DFT results

Within PBE0-D3(BJ), the gas-phase reaction Si(CF3)(OMe)3 → Si(OMe)3 + CF3 is found to have a Si-C internuclear distance to the outgoing ligand in the undissociated reactant of 1.930 Å, a total WMBO to the leaving ligand of 0.69, a relaxed force constant of the breaking bond of 256 N/m, a Σq_Bader over the atoms of the leaving ligand, reactant state of -0.78 e and an electronic dissociation energy to unrelaxed fragments of 404 kJ/mol.
the gas-phase reaction Si(CH2tBu)(NMe2)3 → Si(NMe2)3 + CH2tBu was studied in PBE0-D3(BJ), where its Si-C internuclear distance to the outgoing ligand in the undissociated reactant equals 1.887 Å, its total WMBO to the leaving ligand equals 0.83, its relaxed force constant of the breaking bond equals 262 N/m, its Σq_Bader over the atoms of the leaving ligand, reactant state equals -0.70 e and its electronic dissociation energy to unrelaxed fragments equals 419 kJ/mol.
Within PBE0-D3(BJ), the gas-phase reaction SiF4(CO) → SiF4 + CO (remark: a ligand is only loosely held) is found to have a Si-C internuclear distance to the outgoing ligand in the undissociated reactant of 3.421 Å, a total WMBO to the leaving ligand of 0.03, a Σq_Bader over the atoms of the leaving ligand, reactant state of 0.01 e and an electronic dissociation energy to unrelaxed fragments of 8 kJ/mol.
the gas-phase reaction SiMe3(tBu) → SiMe3 + tBu was studied in PBE0-D3(BJ), where its Si-C internuclear distance to the outgoing ligand in the undissociated reactant equals 1.906 Å, its total WMBO to the leaving ligand equals 0.83, its relaxed force constant of the breaking bond equals 254 N/m, its Σq_Bader over the atoms of the leaving ligand, reactant state equals -0.69 e and its electronic dissociation energy to unrelaxed fragments equals 374 kJ/mol.
Within PBE0-D3(BJ), the gas-phase reaction SiMe2F2 → SiMeF2 + Me is found to have a Si-C internuclear distance to the outgoing ligand in the undissociated reactant of 1.844 Å, a total WMBO to the leaving ligand of 0.86, a relaxed force constant of the breaking bond of 315 N/m, a Σq_Bader over the atoms of the leaving ligand, reactant state of -0.69 e and an electronic dissociation energy to unrelaxed fragments of 446 kJ/mol.
Within PBE0-D3(BJ), the gas-phase reaction Si(CH2SiMe3)(NMe2)3 → Si(NMe2)3 + CH2SiMe3 is found to have a Si-C internuclear distance to the outgoing ligand in the undissociated reactant of 1.867 Å, a total WMBO to the leaving ligand of 0.83, a relaxed force constant of the breaking bond of 276 N/m, a Σq_Bader over the atoms of the leaving ligand, reactant state of -0.71 e and an electronic dissociation energy to unrelaxed fragments of 443 kJ/mol.
the gas-phase reaction SiMe2(NMe2)2 → SiMe(NMe2)2 + Me was studied in PBE0-D3(BJ), where its Si-C internuclear distance to the outgoing ligand in the undissociated reactant equals 1.873 Å, its total WMBO to the leaving ligand equals 0.84, its relaxed force constant of the breaking bond equals 280 N/m, its Σq_Bader over the atoms of the leaving ligand, reactant state equals -0.72 e and its electronic dissociation energy to unrelaxed fragments equals 423 kJ/mol.
Within PBE0-D3(BJ), the gas-phase reaction SiMe2(NH2)2 → SiMe(NH2)2 + Me is found to have a Si-C internuclear distance to the outgoing ligand in the undissociated reactant of 1.871 Å, a total WMBO to the leaving ligand of 0.83, a relaxed force constant of the breaking bond of 284 N/m, a Σq_Bader over the atoms of the leaving ligand, reactant state of -0.72 e and an electronic dissociation energy to unrelaxed fragments of 426 kJ/mol.
the gas-phase reaction Si(iBu)4 → Si(iBu)3 + iBu was studied in PBE0-D3(BJ), where its Si-C internuclear distance to the outgoing ligand in the undissociated reactant equals 1.893 Å, its total WMBO to the leaving ligand equals 0.88, its relaxed force constant of the breaking bond equals 263 N/m, its Σq_Bader over the atoms of the leaving ligand, reactant state equals -0.70 e and its electronic dissociation energy to unrelaxed fragments equals 408 kJ/mol.
Within PBE0-D3(BJ), the gas-phase reaction Si(CH2tBu)F3 → SiF3 + CH2tBu is found to have a Si-C internuclear distance to the outgoing ligand in the undissociated reactant of 1.838 Å, a total WMBO to the leaving ligand of 0.86, a relaxed force constant of the breaking bond of 314 N/m, a Σq_Bader over the atoms of the leaving ligand, reactant state of -0.64 e and an electronic dissociation energy to unrelaxed fragments of 448 kJ/mol.
Within PBE0-D3(BJ), the gas-phase reaction SiEt(OMe)3 → Si(OMe)3 + Et is found to have a Si-C internuclear distance to the outgoing ligand in the undissociated reactant of 1.854 Å, a total WMBO to the leaving ligand of 0.82, a relaxed force constant of the breaking bond of 301 N/m, a Σq_Bader over the atoms of the leaving ligand, reactant state of -0.69 e and an electronic dissociation energy to unrelaxed fragments of 425 kJ/mol.
the gas-phase reaction SiCl4(C2H4) → SiCl4 + C2H4 was studied in PBE0-D3(BJ) (remark: a ligand is only loosely held), where its Si-C internuclear distance to the outgoing ligand in the undissociated reactant equals 4.091 Å, its total WMBO to the leaving ligand equals 0.00, its Σq_Bader over the atoms of the leaving ligand, reactant state equals 0.00 e and its electronic dissociation energy to unrelaxed fragments equals 10 kJ/mol.
Within PBE0-D3(BJ), the gas-phase reaction Si(OMe)3(dmp) → Si(OMe)3 + dmp (dmp: 3-dimethylaminopropyl) is found to have a Si-C internuclear distance to the outgoing ligand in the undissociated reactant of 1.860 Å, a Si-N internuclear distance to the outgoing ligand in the undissociated reactant of 2.948 Å, a total WMBO to the leaving ligand of 0.89, a relaxed force constant of the breaking bond of 295 N/m, a Σq_Bader over the atoms of the leaving ligand, reactant state of -0.67 e and an electronic dissociation energy to unrelaxed fragments of 447 kJ/mol.
Within PBE0-D3(BJ), the gas-phase reaction Si(iPr)(OMe)3 → Si(OMe)3 + iPr is found to have a Si-C internuclear distance to the outgoing ligand in the undissociated reactant of 1.861 Å, a total WMBO to the leaving ligand of 0.80, a relaxed force constant of the breaking bond of 293 N/m, a Σq_Bader over the atoms of the leaving ligand, reactant state of -0.69 e and an electronic dissociation energy to unrelaxed fragments of 408 kJ/mol.
the gas-phase reaction SiCl2(C2H4) → SiCl2 + C2H4 was studied in PBE0-D3(BJ), where its Si-C internuclear distance to the outgoing ligand in the undissociated reactant equals 1.812 Å, its total WMBO to the leaving ligand equals 1.74, its Σq_Bader over the atoms of the leaving ligand, reactant state equals -1.27 e and its electronic dissociation energy to unrelaxed fragments equals 335 kJ/mol.
the gas-phase reaction Si(iPr)Cl3 → SiCl3 + iPr was studied in PBE0-D3(BJ), where its Si-C internuclear distance to the outgoing ligand in the undissociated reactant equals 1.860 Å, its total WMBO to the leaving ligand equals 0.84, its relaxed force constant of the breaking bond equals 285 N/m, its Σq_Bader over the atoms of the leaving ligand, reactant state equals -0.61 e and its electronic dissociation energy to unrelaxed fragments equals 394 kJ/mol.
Within PBE0-D3(BJ), the gas-phase reaction Si(vinyl)4 → Si(vinyl)3 + vinyl is found to have a Si-C internuclear distance to the outgoing ligand in the undissociated reactant of 1.867 Å, a total WMBO to the leaving ligand of 0.87, a relaxed force constant of the breaking bond of 291 N/m, a Σq_Bader over the atoms of the leaving ligand, reactant state of -0.71 e and an electronic dissociation energy to unrelaxed fragments of 423 kJ/mol.
Within PBE0-D3(BJ), the gas-phase reaction SiMe3(iBu) → SiMe3 + iBu is found to have a Si-C internuclear distance to the outgoing ligand in the undissociated reactant of 1.888 Å, a total WMBO to the leaving ligand of 0.88, a relaxed force constant of the breaking bond of 269 N/m, a Σq_Bader over the atoms of the leaving ligand, reactant state of -0.70 e and an electronic dissociation energy to unrelaxed fragments of 407 kJ/mol.
Within PBE0-D3(BJ), the gas-phase reaction Si(iBu)(OMe)3 → Si(OMe)3 + iBu is found to have a Si-C internuclear distance to the outgoing ligand in the undissociated reactant of 1.857 Å, a total WMBO to the leaving ligand of 0.82, a relaxed force constant of the breaking bond of 298 N/m, a Σq_Bader over the atoms of the leaving ligand, reactant state of -0.69 e and an electronic dissociation energy to unrelaxed fragments of 432 kJ/mol.